First-principles data

Crystal & Symmetry & Case & Method & Remark & Result \\
\hline
Cr2 F9 K3 & P6$_{3}$/mmc & - & PBE+U & - & maximum atom-resolved spin moment 2.890 μ_B \\
Cu1 S3 Ta1 & Pnma & -1.5% uniaxial strain along [001] & GLLB-SC & - & average electron effective mass 0.94 m_e \\
ordered Cd$_{0.5}$Hg$_{0.5}$BrI & Pmm2 & - & PBE+D3(BJ) & - & volume per atom 36.6 Å³/atom \\
CaNb$_{2}$O$_{6}$ (calcium metaniobate) & Fm$\bar{3}$m & - & PBE & doubtful & single-crystal elastic constant C11 417.6 GPa; directional harmonic mean hole mass ⟨1/m$_{h}$*⟩⁻¹ 1.513 m_e \\
MoSnS2Te2 & P-6m2 & - & rev-vdW-DF2 & - & volume per atom 23.6 Å³/atom \\
Cl1 Ni2 P1 & P$\bar{4}$m2 & -0.8% biaxial strain in the (110) plane & PET-OMat-S (machine-learned potential) & - & volume per atom 15.6 Å³/atom \\
Ge1 W2 & I4/mmm & - & PBE & - & calculated bandgap 0.00 eV \\
MgSO$_{4}$ (magnesium sulphate) & Cmcm & -2.25% uniaxial strain along [010] & LDA & - & directional harmonic mean hole mass ⟨1/m$_{h}$*⟩⁻¹ 1.914 m_e \\
Br1 Cd1 S2 Sb1 & C2/m & - & r²SCAN & - & minimum optical phonon frequency ω$_{min}$ at the Γ point (imaginary modes negative) 29.25 cm⁻¹; mean high-frequency relative permittivity 7.255; polarization-averaged long-wavelength refractive index 2.693 \\
Hf1 Ni1 Si1 & F$\bar{4}$3m & - & RPBE & - & minimum optical phonon frequency ω$_{min}$ at the Γ point (imaginary modes negative) 231.1 cm⁻¹ \\
CuCr2S4 & Fd-3m & started as I41/amd & PBE & - & formation energy -0.66 eV atom⁻¹ \\
ordered In$_{0.25}$Sc$_{0.75}$N & P$\bar{6}$m2 & - & RPBE & doubtful: it includes the strain energy of another functional's geometry & formation energy -1.33 eV atom⁻¹ \\
ordered CsPbCl$_{1.5}$I$_{1.5}$ & P$\bar{4}$m2 & at 6 GPa & PBEsol & - & calculated minimum vertical band gap 1.317 eV \\
AuCu3-type ThSn$_{3}$ & - & - & r²SCAN & - & formation energy -0.42 eV atom⁻¹ \\
Pt2 Te6 W1 & C2/m & - & SevenNet-l3i5 (machine-learned potential) & - & minimum optical phonon frequency ω$_{min}$ at the Γ point (imaginary modes negative) 32.57 cm⁻¹ \\
Co11 Mo2 Ni1 Ta2 & Amm2 & -0.75% biaxial strain in the (001) plane & PBE & - & calculated bandgap 0.00 eV \\